Computed values

At the r²SCAN+rVV10 level, free-standing TiO2 in the rutile structure (P42/mnm, (110) slab, thickness = 6 cation layers) (bare 2×1 supercell of 38 Å² with 1 Ca substituting for Ti and 1 O vacancy, dopants in cation layer 2 from the surface) (remark: not checked against measurements; includes a move of the O vacancy to the surface) shows a ⟨ECoN⟩ of Ca of 5.3, an avg. bond length (Ca) of 2.293 Å, an avg. Ca partial charge (Bader) of 1.61 e, a nearest oxygen vacancy–calcium distance of 3.50 Å and a mean change of the bond vectors well away from the dopants of 0.02 Å.